Calculated properties

Calculations on Ba2Cu2AsP (space group P-6m2, No. 187) with r2SCAN yield a barium 5p occupation number per atom of 6.0, an EF-referenced center of mass of the occupied Ba 5p partial DOS of -13.81 eV, a copper 3d occupation number per atom of 9.8, an EF-referenced center of mass of the occupied Cu 3d partial DOS of -3.06 eV, an arsenic 4s occupation number per atom of 1.7 and an EF-referenced center of mass of the occupied As 4s partial DOS of -10.71 eV.

Calculations on CePmS3 (space group Pnma, No. 62) with r2SCAN yield a cerium 5d occupation number per atom of 1.7, a cerium 4f occupation number per atom of 1.2, a VBM-referenced center of mass of the occupied Ce 4f partial DOS of -0.32 eV, a promethium 5d occupation number per atom of 1.8, a sulfur 3p occupation number per atom of 4.7 and a VBM-referenced center of mass of the occupied S 3p partial DOS of -2.98 eV.

With r2SCAN+U, we obtain for ZnMnRuO6 (space group P42nm, No. 102) a zinc 3d occupation number per atom of 9.9, a VBM-referenced center of mass of the occupied Zn 3d partial DOS of -4.89 eV, a manganese 3d occupation number per atom of 4.8, a VBM-referenced center of mass of the occupied Mn 3d partial DOS of -4.46 eV, a ruthenium 4d occupation number per atom of 5.5 and a VBM-referenced center of mass of the occupied Ru 4d partial DOS of -4.71 eV.

Calculations on AcCoGeH (space group P4/nmm, No. 129) with r2SCAN yield a germanium 4s occupation number per atom of 1.4, an EF-referenced center of mass of the occupied Ge 4s partial DOS of -8.94 eV, a germanium 4p occupation number per atom of 3.0, an EF-referenced center of mass of the occupied Ge 4p partial DOS of -2.94 eV, a hydrogen 1s occupation number per atom of 1.1 and an EF-referenced center of mass of the occupied H 1s partial DOS of -4.19 eV.

With r2SCAN+rVV10, we obtain for C8H24Ge2InP (space group P-1, No. 2) a carbon 2p occupation number per atom of 3.6, a VBM-referenced center of mass of the occupied C 2p partial DOS of -4.08 eV, a phosphorus 3p occupation number per atom of 3.8, a VBM-referenced center of mass of the occupied P 3p partial DOS of -1.64 eV, a hydrogen 1s occupation number per atom of 0.6 and a VBM-referenced center of mass of the occupied H 1s partial DOS of -4.74 eV.

Calculations on Ca4La2Sb3O2 (space group I4/mmm) with r2SCAN+rVV10 yield a lanthanum 5d occupation number per atom of 1.9, an EF-referenced center of mass of the occupied La 5d partial DOS of -3.04 eV, a lanthanum 4f occupation number per atom of 0.2, an EF-referenced center of mass of the occupied La 4f partial DOS of -2.87 eV, an antimony 5s occupation number per atom of 1.6 and an EF-referenced center of mass of the occupied Sb 5s partial DOS of -9.63 eV.

With r2SCAN, we obtain for CrNb2Te4 (space group C2/m, No. 12) a tellurium 5p occupation number per atom of 4.3 and an EF-referenced center of mass of the occupied Te 5p partial DOS of -3.40 eV.

Calculations on Au6Ga2Sb (space group C2/m, No. 12) with r2SCAN yield an antimony 5s occupation number per atom of 1.8, an EF-referenced center of mass of the occupied Sb 5s partial DOS of -9.28 eV, an antimony 5p occupation number per atom of 3.4 and an EF-referenced center of mass of the occupied Sb 5p partial DOS of -3.52 eV.

With r2SCAN, we obtain for Ni3Cu2 (space group R-3m) a nickel 3d occupation number per atom of 8.8, an EF-referenced center of mass of the occupied Ni 3d partial DOS of -2.20 eV, a copper 3d occupation number per atom of 9.8 and an EF-referenced center of mass of the occupied Cu 3d partial DOS of -3.04 eV.

With r2SCAN, we obtain for Li3Rh2PuS6 (space group C2/m, No. 12) a rhodium 4d occupation number per atom of 7.8, a VBM-referenced center of mass of the occupied Rh 4d partial DOS of -3.44 eV, a plutonium 6d occupation number per atom of 2.3, a plutonium 5f occupation number per atom of 5.4, a VBM-referenced center of mass of the occupied Pu 5f partial DOS of -0.96 eV and a sulfur 3p occupation number per atom of 4.6.

With r2SCAN+U, we obtain for Sr7CaCo4Fe4O24 (space group R3m, No. 160) a cobalt 3d occupation number per atom of 6.7, an EF-referenced center of mass of the occupied Co 3d partial DOS of -5.23 eV, an iron 3d occupation number per atom of 5.6, an EF-referenced center of mass of the occupied Fe 3d partial DOS of -6.02 eV, an oxygen 2p occupation number per atom of 5.1 and an EF-referenced center of mass of the occupied O 2p partial DOS of -2.60 eV.

With r2SCAN, we obtain for HoNi4P2 (space group P42/mnm) a holmium 5d occupation number per atom of 2.5, a nickel 3d occupation number per atom of 8.8, an EF-referenced center of mass of the occupied Ni 3d partial DOS of -2.19 eV, a phosphorus 3p occupation number per atom of 3.8 and an EF-referenced center of mass of the occupied P 3p partial DOS of -5.07 eV.

With r2SCAN+rVV10, we obtain for CsAuSe (space group Cmcm, No. 63) a cesium 5p occupation number per atom of 6.0, a VBM-referenced center of mass of the occupied Cs 5p partial DOS of -8.66 eV, a gold 5d occupation number per atom of 9.6, a VBM-referenced center of mass of the occupied Au 5d partial DOS of -3.40 eV, a selenium 4p occupation number per atom of 4.9 and a VBM-referenced center of mass of the occupied Se 4p partial DOS of -2.40 eV.

With r2SCAN, we obtain for La2Rh6As3 (space group P-62m) an arsenic 4s occupation number per atom of 1.5, an EF-referenced center of mass of the occupied As 4s partial DOS of -12.02 eV, an arsenic 4p occupation number per atom of 3.5 and an EF-referenced center of mass of the occupied As 4p partial DOS of -4.39 eV.

With r2SCAN, we obtain for La2Al3Ge4 (space group Cmce) a germanium 4s occupation number per atom of 1.3, an EF-referenced center of mass of the occupied Ge 4s partial DOS of -8.72 eV, a germanium 4p occupation number per atom of 2.8 and an EF-referenced center of mass of the occupied Ge 4p partial DOS of -3.16 eV.

With r2SCAN, we obtain for LaRu2Al3 (space group Cmcm, No. 63) an aluminum 3p occupation number per atom of 2.0 and an EF-referenced center of mass of the occupied Al 3p partial DOS of -2.91 eV.

Calculations on LaYMg2Au4 (space group R-3m, No. 166) with r2SCAN yield a gold 5d occupation number per atom of 9.7 and an EF-referenced center of mass of the occupied Au 5d partial DOS of -4.96 eV.

Calculations on C30H12F6N2O2S4 (space group P-1, No. 2) with r2SCAN+rVV10 yield a carbon 2p occupation number per atom of 2.6, a VBM-referenced center of mass of the occupied C 2p partial DOS of -5.37 eV, a hydrogen 1s occupation number per atom of 0.7, a VBM-referenced center of mass of the occupied H 1s partial DOS of -6.20 eV, an oxygen 2p occupation number per atom of 4.6 and a VBM-referenced center of mass of the occupied O 2p partial DOS of -3.71 eV.

Calculations on CuSeO4·5H2O (space group P-1, No. 2) with r2SCAN+U+rVV10 yield a copper 3d occupation number per atom of 9.1, a VBM-referenced center of mass of the occupied Cu 3d partial DOS of -2.95 eV, a hydrogen 1s occupation number per atom of 0.4, a VBM-referenced center of mass of the occupied H 1s partial DOS of -7.05 eV, a selenium 4p occupation number per atom of 1.4 and a VBM-referenced center of mass of the occupied Se 4p partial DOS of -5.42 eV.

Calculations on Li3Co(CO3)(PO4) (space group P21/m, No. 11) with r2SCAN+U yield an oxygen 2p occupation number per atom of 5.0 and a VBM-referenced center of mass of the occupied O 2p partial DOS of -3.55 eV.

Calculations on La3SnGe (space group Fmmm, No. 69) with r2SCAN yield a lanthanum 5d occupation number per atom of 2.1, an EF-referenced center of mass of the occupied La 5d partial DOS of -1.85 eV, a lanthanum 4f occupation number per atom of 0.2, an EF-referenced center of mass of the occupied La 4f partial DOS of -1.21 eV, a tin 5s occupation number per atom of 1.4 and an EF-referenced center of mass of the occupied Sn 5s partial DOS of -7.34 eV.

With r2SCAN+rVV10, we obtain for RbK2Au3As2 (space group R-3m, No. 166) a rubidium 4p occupation number per atom of 6.0, a VBM-referenced center of mass of the occupied Rb 4p partial DOS of -11.99 eV, a potassium 3p occupation number per atom of 6.0, a VBM-referenced center of mass of the occupied K 3p partial DOS of -14.50 eV, a gold 5d occupation number per atom of 9.7 and a VBM-referenced center of mass of the occupied Au 5d partial DOS of -3.80 eV.

Calculations on MgCd4Te5 (space group R3m, No. 160) with r2SCAN+rVV10 yield a cadmium 4d occupation number per atom of 10, a VBM-referenced center of mass of the occupied Cd 4d partial DOS of -8.25 eV, a tellurium 5s occupation number per atom of 1.9, a VBM-referenced center of mass of the occupied Te 5s partial DOS of -10.70 eV, a tellurium 5p occupation number per atom of 5.1 and a VBM-referenced center of mass of the occupied Te 5p partial DOS of -1.94 eV.

Calculations on Zr5Sn3 (space group P63/mcm, No. 193) with r2SCAN yield a zirconium 4d occupation number per atom of 3.1, an EF-referenced center of mass of the occupied Zr 4d partial DOS of -1.71 eV, a tin 5s occupation number per atom of 1.3, an EF-referenced center of mass of the occupied Sn 5s partial DOS of -8.00 eV, a tin 5p occupation number per atom of 3.0 and an EF-referenced center of mass of the occupied Sn 5p partial DOS of -2.75 eV.